DFT results

Task: estimate the DFT (PBEsol) result for Ti3WAl2 in P4/mmm, tetragonal.
Answer: bulk modulus 140 GPa